With r²SCAN, we obtain for Al1 As1 S1 Zn1 (R3m) a crystal density of 3.89 g/cm3, an energy above the convex hull of competing phases of 3 meV atom⁻¹ and a cohesive energy of 3.52 eV per atom. When SiC (6H, P63mc) is measured, the density is 3.22 g/cm³ (ceramic, commercial pressure-densified, proprietary additives). When SiC (phase not stated) is measured, the cohesive energy is 295 kcal/mol, or 6.4 eV per atom (four-coordinate structure). Calculations on SiC (Pbam) with r²SCAN yield a crystal density of 3.20 g/cm3, an energy above the convex hull of competing phases of 32 meV atom⁻¹ and a cohesive energy of 6.40 eV per atom. With r2SCAN+rVV10, we obtain for Dy1 Na1 O2 (Fd-3m) a crystal density of 6.63 g/cm3 and an energy above the convex hull of competing phases of 17 meV atom⁻¹. With r²SCAN, we obtain for Au1 Ba1 Si1 (P6_3/mmc) a crystal density of 7.38 g/cm3, an energy above the convex hull of competing phases of 49 meV atom⁻¹, a cohesive energy of 4.04 eV per atom and a total density of states (TDOS) at EF of 0.70 per eV per atom.